Simulation summary

Hf2PtN (Cmcm) by r²SCAN → shear modulus 82 GPa, tensile modulus 219 GPa
K2CuNbS4 (Fddd) by r²SCAN+rVV10 → shear modulus 12 GPa, tensile modulus 31 GPa
Cu2In2TeS3 (C2) by r²SCAN → shear modulus 26 GPa, tensile modulus 68 GPa
CuInSnSe4 (I-4) by r²SCAN+rVV10 → shear modulus 19 GPa, tensile modulus 49 GPa
CoNb3Se6 (P6_322) by r²SCAN → shear modulus 53 GPa, tensile modulus 129 GPa
Ga2Ge2O7 (C2/c) by r²SCAN → shear modulus 55 GPa, tensile modulus 141 GPa
NbV3O8 (Cmmm) by r²SCAN+U → shear modulus 117 GPa, tensile modulus 301 GPa
A15 Nb3Pt by r²SCAN → shear modulus 87 GPa, tensile modulus 231 GPa
marcasite-type nickel diselenide (Pnnm) by GGA-PBEsol → shear modulus 36 GPa, tensile modulus 97 GPa
Ti3Zn (Pm-3m) by r²SCAN → shear modulus 55 GPa, tensile modulus 142 GPa
gamma-MoNi3 by r²SCAN → shear modulus 98 GPa, tensile modulus 262 GPa
CuTi2O2(PO4)2 (P2_1/c) by r²SCAN+U → shear modulus 45 GPa, tensile modulus 120 GPa